Task: estimate the r2SCAN+rVV10 on rev-vdW-DF2 geometries result for an ordered monolayer of the silanetriol C7H10O3Si (O-H* + R-Si(OH)3 → O-Si(OH)2R* + H2O, R = benzyl) on α-cristobalite SiO2(101) with 4.9 Q³ silanols per nm² (4.9 molecules per nm², 2 per cell) (remark: this kind of calculation missed its lab check; such changes were mostly too negative; the silanes aren't cross-linked).
Answer: ΔWF upon coating (vacuum-level offset, band bending not included) 0.03 eV

Q: What does TASK on r2SCAN geometries give for heavily doped Si (Fd-3m) with As substituting for 1.56% of the host atoms (7.7×10²⁰ cm⁻³) (periodic array of neutral dopants, at the undoped r2SCAN lattice, no spin-orbit coupling) (remark: the same calculation in HSE06 missed its lab check)?
A: The calculated change in the gap between the host-like VBM and CBM on doping is -0.025 eV.

Q: What does HSE06 on r2SCAN geometries give for an O atom (bonded to 2 In and 2 Zn at 1.95 to 2.21 Å) in amorphous In-Ga-Zn-O (In:Ga:Zn = 3:1:2) (defect-free, quenched sample 3) (remark: such values missed their lab check; a learned potential made the glass)?
A: The ¹⁷O quadrupole coupling constant (C_Q) is 0.82 MHz.

Task: estimate the vdW-DF2 result for GaEt3 adsorbed on Mo(110), with half a layer of O in threefold hollows (2×1) (coverage 0.89 per nm², reacted: split into GaC4H10 (on O) and C2H5 (on Mo), 1 Ga-C bond opened) (remark: not checked against measurements; other products may be lower).
Answer: reactive adsorption energy from the gas (negative if exothermic) -1.22 eV

Task: estimate the rev-vdW-DF2 result for Ru-substituted ZrSi2(021) (Si-terminated, one Si → Ru, site depth 5.6 Å) (axes c < a < b, Ru relaxes off the site) (remark: this method missed its lab check on pure metals).
Answer: E_f(Ru_Si) with respect to solid Ru and Si 1.79 eV

Q: What does r2SCAN+rVV10 give for tetragonal (P42/nmc) Hf0.5Zr0.5O2 with Ba on 3.12% of the cation sites and compensating vacancies on 1.56% of the O sites (clamped to the polar phase's (111) plane at +3% biaxial strain, in its own lowest orientation, one quasi-random Zr16Hf15BaO63 cell) (remark: the tetragonal cell is distorted, and is tetragonal only on average)?
A: The volume per cation site is 34.70 Å3 and the average in-plane stress (positive = tensile, negative = compressive) is 5.9 GPa.

Task: estimate the RPBE result for palladium cluster containing 3 atoms, supported on cobalt(0001) (lowest flat-lying form).
Answer: closest Pd···Pd contact within the cluster 2.81 angstrom, shortest interatomic distance to Co in the surface 2.49 angstrom, net atomic charge summed over the cluster, Bader method -0.59 e, net Hirshfeld spin moment of the cluster 0.9 μB and cluster–support adhesion energy, E_adh (gas-phase cluster fixed in the adsorbed geometry as reference, positive for binding) 6.39 eV

Q: What does LAK ΔSCF on r2SCAN geometries give for a Ga atom (neighbours O at 1.80, 1.82 and 1.86 Å; H at 1.69 Å; nearest metal Ga at 3.15 Å; 1.69 Å from the defect) at an O vacancy holding one H (charge -1; as H on metal; the missing O was bonded to 3 In and 1 Ga; nearest metals Zn at 1.4 Å, In at 1.8 Å, In at 2.3 Å, Ga at 3.0 Å and Ga at 3.5 Å) in amorphous InGaZnO4 with a low mass density of 5.53 g cm⁻³ (remark: not checked against measurements; a learned potential made the glass; metals trap two of the electrons, and in HSE06 such forms are almost never as stable as charge +1; includes a lasting rearrangement of the glass; without the cell's charged background, about 0.2 eV higher per unit of positive charge)?
A: The core-electron binding energy shift ΔCEBE of Ga 2p from the Ga mean in the defect-free film is 0.05 eV.

Task: estimate the HSE06-D3//r2SCAN+rVV10 result for HF on amorphous Al2O3 bearing 7.2 nm⁻² F (coverage 0.90 per nm², intact) (remark: not checked against measurements; one small patch, and a learned potential made the glass; the surface is metastable, as it has a lower form; at best metastable, as a reacted form is lower in r2SCAN+rVV10; a bond of the surface opens).
Answer: adsorption energy (negative if bound) -0.89 eV

Task: estimate the r2SCAN with HSE06 band edges + a hydrogenic model with r2SCAN's band mass result for a B interstitial defect in tetragonal GeO2 (in the growth that favours it most, with chemical potentials relative to the elements of -2.26 eV for B) (remark: a lower state may be missing; not checked against measurements).
Answer: E_f(q = 0, EF = E_VBM) 5.49 eV

Task: estimate the HSE06-D3(BJ)//r2SCAN+rVV10 result for Mo(C6H6)2 adsorbed on amorphous Si3N4 with 4.3 NH2 and 4.3 NH per nm² (1.16 nm² cell) (remark: not checked against measurements; a structure isn't fully relaxed; one patch of a glass that a learned potential made; the slab has a lower form).
Answer: non-dissociative adsorption energy (negative if bound) -0.93 eV

Task: estimate the r2SCAN + SOC result for PdCu4 (P42/m) (r2SCAN structure).
Answer: mean Fermi velocity vF 8.09 ×10⁵ m/s

Q: What does transition-state theory with Eckart tunneling on CCSD(T)//ωB97X-D3(BJ) give for the vapor-phase ligand metathesis of MoO2Cl2 with AlH(CH3)2 giving MoH(O)2Cl and Al(CH3)2Cl (remark: not checked against measurements; in ωB97M-V at 300 °C it's limited by collisions, so only an upper bound; overstated, as the saddle lies below the reactants; its basis overbinds saddles with such heavy atoms, so the barrier is probably too low)?
A: The log10 of the high-pressure-limit rate constant (cm³ molecule⁻¹ s⁻¹) at 100 °C is -9.5, the log10 of the high-pressure-limit rate constant (cm³ molecule⁻¹ s⁻¹) at 200 °C is -9.4, the log10 of the high-pressure-limit rate constant (cm³ molecule⁻¹ s⁻¹) at 300 °C is -9.4 and the log10 of the high-pressure-limit rate constant (cm³ molecule⁻¹ s⁻¹) at 400 °C is -9.6.

Q: What does r2SCAN-D4//ωB97X-D3(BJ) give for the gas-phase dissociative electron attachment e⁻ + SiEt(NMe2) → SiEt⁻ + NMe2 (remark: not checked against measurements)?
A: The 0 K thermochemical threshold energy is 2.69 eV.

Q: What does r2SCAN ΔSCF on r2SCAN+rVV10 geometries give for a C atom (bonded to 3 H and N; C-N 1.46 Å; one of 4 alike) of intact adsorbed HfCp(NMe2)3 on 0.25 ML O(hcp)/Ru(0001)-(2×2) (coverage 0.99 per nm²) (remark: not checked against measurements)?
A: The chemical shift ΔEb of the C 1s core level, vacuum-referenced by adding the adsorbate-free surface's work function, relative to C bound to 3 H and N in an isolated HfCp(NMe2)3 molecule is -0.29 eV, the initial-state part of the C 1s shift (relative to C bonded to 3 H and N in gaseous HfCp(NMe2)3, after adding the adsorbate-free surface's work function) is 1.32 eV and the final-state (screening) part of the C 1s shift (relative to C bonded to 3 H and N in gaseous HfCp(NMe2)3, after adding the adsorbate-free surface's work function) is -1.61 eV.

Task: estimate the r2SCAN+rVV10 with HSE06 band edges result for an Au interstitial defect in 2H-WS2 (P63/mmc, hexagonal) (with the pure elements as reservoirs) (remark: a lower state may be missing; not checked against measurements).
Answer: formation energy ΔEf with the Fermi level at the center of the bandgap 3.02 eV and energetically most favorable charge state, Fermi level halfway between VBM and CBM 1 e

Task: estimate the binary-encounter-Bethe (BEB) theory on Hartree-Fock orbitals with an ωB97M-V threshold result for gaseous HfO (name: hafnium monoxide) (remark: not checked against measurements; Hartree-Fock's electronic state may differ from DFT's).
Answer: total electron ionization (EI) cross-section maximum 6.50 Å² and electron kinetic energy at the ionisation cross-section peak (E_peak) 62 eV

Q: What does rev-vdW-DF2 on r2SCAN+rVV10 geometries give for one Pt atom on free-standing pristine monolayer 1H-MoTe2 (remark: not checked against measurements; a trap on the path costs more to leave)?
A: The penetration barrier through the sheet from the landing site is 0.87 eV.

Q: What does r2SCAN+rVV10 give for the nonpolar Pbcn phase of HfO2 with 6.25% of the cations replaced by Gd, 3.12% by Ce and 1.56% of the O atoms removed for charge neutrality (stress-free, one quasi-random Hf29Gd2CeO63 cell)?
A: The volume per cation site is 36.66 Å3.

Q: What does DFT (r2SCAN) give for substitutional N at the O site in a-InGaZnO with In:Ga:Zn = 1:3:2 (at an O site originally bonded to Ga at 1.86 Å, Ga at 1.87 Å, Ga at 2.19 Å, In at 2.30 Å) (remark: a learned potential made the glass; not checked against measurements, and a related check on crystals missed; the RPA puts such levels lower in energy; one site in one model; includes a lasting rearrangement of the glass)?
A: The (1−/1+) charge transition level below the CBM is 0.77 eV.

Q: What does DFT (r2SCAN) give for a Ga atom (bonded to 4 O; 3.94 Å from the defect) at an O vacancy holding two H (charge 0; as two H on metals; the missing O was bonded to 3 In and 1 Ga; nearest metals Ga at 1.9 Å, In at 2.2 Å, In at 2.3 Å, In at 2.5 Å and In at 3.4 Å) in amorphous ternary oxide containing indium and gallium in a mole ratio of 2 to 1 (remark: not checked against measurements; a learned potential made the glass; with the core hole its sign may differ)?
A: The initial-state Ga 1s core-level binding energy shift relative to the Ga average in the defect-free film is 0.11 eV and the initial-state gallium 1s core-electron binding energy minus that of the same atom without the defect is 0.00 eV.

Task: estimate the DD-PBE0 on HSE06 geometries result for the complex formed by a vacant N site and a C-for-N substitution in AlN (charge -1, spin 1/2, about Cs symmetry, nucleus: Al with 4 N at 1.87 to 1.89 Å, 5.95 Å from the atom with the most spin) (remark: the isotropic part lacks core polarization).
Answer: isotropic component of the aluminum-27 hyperfine interaction 20.3 MHz and axial hyperfine coupling constant b of ²⁷Al with A∥ = a + 2b 1.71 MHz

Q: What does r2SCAN ΔSCF on r2SCAN+rVV10 geometries give for a C atom (in C6H5CoO; bonded to H, 2 C and Co; one of 5 alike) of the adsorbed product of the step CoCp(CO)2 → Co(C5H5)(CO)* + CO* on bare Rh(111) slab (coverage 1.01 per nm²) (remark: not checked against measurements; the product may have lower forms)?
A: The initial-state part of the C 1s shift (relative to C bonded to H, 2 C and Co in gaseous CoCp(CO)2, after adding the adsorbate-free surface's work function) is 0.81 eV.

Q: What does B3LYP-D4/C-PCM give for the fifth transition state in the aqueous cleavage of the Si-N bond of Si(NH2)2-NH in the ring Si(NH2)2NH(SiH2NH) (a cluster model of silicon nitride) by water (helped by H3PO4) (3 further explicit waters, etchant at 1 mol/L, associative path; at this point: Si-O breaks)?
A: The interatomic distance r(Si-N) for the bond to the departing group is 2.024 angstrom and the magnitude of the unstable-mode frequency is 116 cm-1.

Task: estimate the PW6B95-D3(BJ)//ωB97X-D3(BJ) result for the bimolecular gas-phase abstraction step H + RuF5 → RuF4 + HF (remark: the same calculation in ωB97M-V missed its lab check on transition metals' reaction enthalpies).
Answer: 298 K reaction enthalpy -309.6 kJ mol⁻¹

Task: estimate the PBE0-D3(BJ) result for gaseous TiMe2.
Answer: Ti-L bond length (L bound through C) 2.095 angstrom, intrinsic atomic orbital partial charge on the central titanium 0.90 e and q_Bader(Ti), central atom 1.17 e

Q: What does DD-PBE0 on HSE06 geometries give for interstitial H next to interstitial H in hexagonal La2O3 (P-3m1) (charge -1, spin 1/2, about C2 symmetry, nucleus: O with 4 La at 2.35 to 2.47 Å and 1 H at 2.46 Å, 2.46 Å from the atom with the most spin, mean of 2 alike) (remark: this charge is never the stable one)?
A: The isotropic part of the ¹⁷O hyperfine tensor is -12.0 MHz, the axial component of the ¹⁷O hyperfine tensor, (A∥ − A_iso)/2 is -9.97 MHz, the electric quadrupole interaction constant eQV_zz/h of O-17 is 0.44 MHz and the net spin within the atom's Voronoi cell is 0.056 electrons.

Q: What does ωB97M(2)//PBE0-D3(BJ) give for the gas-phase reaction SbH2(OEt) → SbH + EtOH (remark: not checked against measurements)?
A: The ΔH_298K for the reaction is 102.3 kJ mol⁻¹.

Q: What does DFT (LDA) give for wurtzite Al0.83Sc0.17N with compensating vacancies on 4.17% of the cation sites and compensating vacancies on 4.17% of the N sites (stress-free, one quasi-random Al38Sc8N46 cell, single domain)?
A: The elastic modulus C11 is 295 GPa, the elastic modulus C12 is 138 GPa, the elastic modulus C13 is 114 GPa, the elastic modulus C33 is 194 GPa and the elastic modulus C44 is 94 GPa.

Q: What does detailed balance with unit sticking on r2SCAN+rVV10//rev-vdW-DF2 give for Al(CH3CH(CH2)CH3)2(N(CH3)2) adsorbed on Al-terminated γ-TiAl(110) (remark: the same calculation in rev-vdW-DF2 missed its lab check on binding energies; the slab's lower magnetic state isn't used)?
A: The log10 k_des (s⁻¹) at 200 °C is -0.6, the log10 k_des (s⁻¹) at 300 °C is 2.9 and the log10 k_des (s⁻¹) at 400 °C is 5.4.

Task: estimate the HISS result for interstitial H in a non-crystalline In-Ga-Zn mixed oxide (In:Ga:Zn = 1:2:1 by moles of metal) (Fermi level at the conduction band minimum, against ½H2) (remark: a learned potential made the glass; the activation energy is too high, to judge by measurements).
Answer: inter-sample standard deviation of the lowest formation energy plus the long-range migration barrier, charge state +1 0.16 eV

Task: estimate the DD-PBE0 on HSE06 geometries result for antisite O on the N sublattice in Si2N2O (Cmc21, orthorhombic) (charge -2, spin 1/2, about C1 symmetry) (remark: this charge is never the stable one).
Answer: total spin population on the N atoms 0.17 electrons, total spin population on the O atoms 0.13 electrons and total spin population on the Si atoms 0.69 electrons